Computed values

PET-OMat-S (machine-learned potential) gives a (001)-oriented ζ-Fe2N-type ditungsten carbide surface (film 10.4 angstroms in thickness) a surface energy of 2.98 J/m².
GGA-PBE gives the (010) surface of WP2 (Cmc21) (5.6 Å film) (remark: doubtful: it includes the strain energy of another functional's geometry) a surface energy of 1.37 J/m².
MEAM (force field) gives a (110)-oriented nickel surface (Fm-3m, #225) (film 8.6 angstroms in thickness) a surface energy of 2.18 J/m². Experimentally, Ni (Fm-3m) has a mean surface energy of 2.28 J/m² (crystal-vapor).
r²SCAN gives a (11-20)-oriented ordered InP0.5As0.5 surface (R-3m, #166) (film 3.9 angstroms in thickness) a surface energy of 0.48 J/m².
WC gives the (11-20) surface of In5PAs4 (R3m) (4.3 Å film) (remark: doubtful: it includes the strain energy of another functional's geometry) a surface energy of 0.48 J/m².
GGA-PBE predicts that a (101)-oriented cupric oxide surface (P42/mmc, #131) (film 5.1 angstroms in thickness) has a surface energy of 0.46 J/m².
PBE+D3 predicts that the (010) surface of orthorhombic MgGeN2 (Pna21) (16.6 Å film) (remark: doubtful: it includes the strain energy of another functional's geometry) has a surface energy of 2.04 J/m².
rVV10 predicts that a (10-10)-oriented hexagonal close-packed yttrium surface (film 15.6 angstroms in thickness) (remark: doubtful: it includes the strain energy of another functional's geometry) has a surface energy of 1.09 J/m².
rev-vdW-DF2 gives a (100)-oriented Ag2HgSiTe4 surface (I-42m, #121) (film 12.6 angstroms in thickness) (remark: doubtful: it includes the strain energy of another functional's geometry) a surface energy of 0.44 J/m².
GGA-PBEsol predicts that a (11-20)-oriented ordered Ga0.5Al0.5P surface (P3m1, #156) (film 5.8 angstroms in thickness) (remark: doubtful: it includes the strain energy of another functional's geometry) has a surface energy of 0.93 J/m².
SevenNet-0 (machine-learned potential) predicts that the (100) surface of SnO2 (P42/nmc) (10.8 Å film) has a surface energy of 0.78 J/m².
GGA-PBEsol gives the (311) surface of Na2Te (Fm-3m) (8.7 Å film) a surface energy of 0.47 J/m².